First-principles data

Task: estimate the GGA-PBEsol result for Bi2In8Au (C2/m).
Answer: formation energy -0.01 eV/atom

Task: estimate the DFT-LDA result for Au2CaSr3O4Cl2 (Pm) (remark: doubtful: it includes the strain energy of another functional's geometry).
Answer: formation energy -2.34 eV/atom

Q: What does vdW-DF give for In2Al (Fddd) (remark: doubtful: it includes the strain energy of another functional's geometry)?
A: The formation energy is 0.14 eV/atom.

Q: What does MACE-MPA-0 (machine-learned potential) give for CdGa2SnO6 (C2/c)?
A: The formation energy is -1.76 eV/atom.

Q: What does r2SCAN meta-GGA give for Ti4Hf2Ir4Co2Al3Ga (Fmm2)?
A: The formation energy is -0.67 eV/atom.

Q: What does GGA-PBEsol give for Al7GaSb8 (Pmm2)?
A: The formation energy is -0.11 eV/atom.

Q: What does WC give for AlZrMg (P-62m) (remark: doubtful: it includes the strain energy of another functional's geometry)?
A: The formation energy is -0.21 eV/atom.

Task: estimate the r2SCAN+rVV10 result for ZrTiNi2Ge2 (R3m).
Answer: formation energy -0.80 eV/atom

Q: What does HSE06 hybrid DFT give for KO (Cmce)?
A: The formation energy is -1.03 eV/atom.
In the lab, it shows a formation enthalpy of -496 kJ/mol for K2O2, or -1.29 eV/atom (298 K).

Task: estimate the HSE06 hybrid DFT result for GaSc3 (Pm-3m) (remark: doubtful: it includes the strain energy of another functional's geometry).
Answer: formation energy -0.31 eV/atom

Q: What does r2SCAN+D3(BJ) give for VZr2Se6 (R-3)?
A: The formation energy is -1.28 eV/atom.

Q: What does PET-OMat-S (machine-learned potential) give for Al4PtNi7 (Pm)?
A: The formation energy is -0.56 eV/atom.

Q: What does DFT-LDA give for NbTaTi2Se8 (Cm) (remark: doubtful: it includes the strain energy of another functional's geometry)?
A: The formation energy is -0.78 eV/atom.

Task: estimate the rev-vdW-DF2 result for Hf2S2SeTe (Pm).
Answer: formation energy -1.39 eV/atom

Task: estimate the AM05 result for Pb4SeTe3 (Cmmm).
Answer: formation energy -0.41 eV/atom

Q: What does DFT-LDA give for HgPF6Br (P1) (remark: doubtful: it includes the strain energy of another functional's geometry)?
A: The formation energy is -2.28 eV/atom.

Task: estimate the HSE06 hybrid DFT result for ZnCdMgSe3 (P63mc).
Answer: formation energy -1.00 eV/atom

Q: What does GGA-PBEsol give for Sn2Ge3Se4Te (Cm)?
A: The formation energy is -0.28 eV/atom.

Q: What does PET-OMat-S (machine-learned potential) give for Au2In (I4/mcm)?
A: The formation energy is -0.14 eV/atom.

Q: What does MACE-MPA-0 (machine-learned potential) give for Nb3Sr4LiO12 (Im-3m)?
A: The formation energy is -2.90 eV/atom.

Q: What does rev-vdW-DF2 give for PtHf2S2TeSe3 (Cm)?
A: The formation energy is -0.98 eV/atom.

Q: What does HSE06 hybrid DFT give for Rh4IrNb5 (P4/mmm) (remark: doubtful: it includes the strain energy of another functional's geometry)?
A: The formation energy is -0.57 eV/atom.

Q: What does OFR2 give for CoPt3Se6 (R-3)?
A: The formation energy is -0.28 eV/atom.

Task: estimate the r2SCAN+SOC result for InIr2Mg (Fm-3m) (remark: doubtful: it includes the strain energy of another functional's geometry).
Answer: formation energy -0.29 eV/atom